DFT results

r2SCAN predicts that Sc3AgIn2 in P4/mmm has an average DOS within approximately ±0.2 eV of the Fermi level of 0.749 states/eV per atom, a direction-averaged Drude plasma frequency of 3.165 eV, an in-plane Drude plasma frequency of 3.183 eV, a c-axis Drude plasma frequency of 3.131 eV, a mean ρ0 × λ over crystal directions of 18.23 10⁻¹⁶ Ω m² and a (ρλ)_ab of 18.54 10⁻¹⁶ Ω m².

AM05 predicts that ZnSe (zinc(II) selenide) in #87 (remark: doubtful: it includes the strain energy of another functional's geometry) has an enthalpy of formation of -0.5 eV atom⁻¹. In the lab, ZnSe (F-43m) shows a formation enthalpy of -163 kJ/mol (298 K).

PBEsol gives CdTlAsCl₆ in #149 a mean atomic volume of 29 Å^3/atom.

PET-OMat-S+D3(BJ) (machine-learned potential) gives InAu2AsS4 in P1 a lowest optical-branch frequency at the BZ center (negative for an imaginary mode) of 34.92 1/cm.

PBEsol predicts that Hf2V2CN3 in P4/mmm (remark: doubtful) has a largest local magnetic moment (spin contribution) of 0.536 μB.

r2SCAN gives Mn₂SrAs₂ in #139 (at 0.5 GPa) a unit-cell edge length a of 4.073 Å, a lattice parameter c of 13.03 Å, a mass density of 5.338 g/cm^3, a mean nearest-neighbour distance of 2.700 Å and an avg. NN distance at the As site (4 neighbors) of 2.532 Å.

r2SCAN predicts that HgRb₄P₂ in #166 has a CBM effective mass of 0.30 m_e.

DD-RSH-CAM predicts that ZnSeF in C2 (+2.4% biaxial strain in the (001) plane, other dimensions held) has a calculated band gap Eg of 4.0 eV.